Formula & Case & Method & Remark & Result \\
\hline
fluorinated silicate glass (SiOF) containing 7 at.% F (Si$_{36}$F$_8$O$_{68}$ cell) & reaction Si-F + HF → Si-F + HF of one molecule with one Si-F bond, at one 1.58 Å bond picked for a low transition state, with the attacked Si bonded to F at 1.58, O at 1.60, O at 1.61 and O at 1.61 Å, and the leaving F to Si at 1.58 Å, the 1st of 2 such & r²SCAN+rVV10 & this method missed its lab check on reaction energies; the glass is a bond-switching model; an exchange, so it measures only a rearrangement of the glass & final-state energy relative to the free reactant molecule and pristine glass (by-product in the gas phase, negative if exoergic) 0.00 eV \\
Ti single atom on suspended monolayer h-BN with a single V_N defect & - & RPBE on r²SCAN+rVV10 geometries & the same calculation in r2SCAN+rVV10 missed its lab check; a lower state that displaces an atom of the sheet isn't counted & E$_{bind}$ at the most favourable binding site, free-atom reference, positive when bound 2.67 eV; energy at the global minimum site vs. adatom on the pristine sheet -2.30 eV \\
gas-phase dissociative ionization e⁻ + c-C4H7F → C4H7 (SMILES [CH]1CCC1) + F⁺ + 2 e⁻ & parent molecule: fluorocyclobutane & ωB97M-V//ωB97X-D3(BJ) & - & minimum energy thermochemically required for the reaction at 0 K 22.42 eV \\
elementary step AlH(N(CH$_3$)$_3$)* → Al(N(CH$_3$)$_3$)* + H* over Ir(111) & - & RPBE//rev-vdW-DF2 & a bond is so stretched that an adsorbate may be little more than its pieces & activation barrier relative to the adsorbed reactant 0.14 eV \\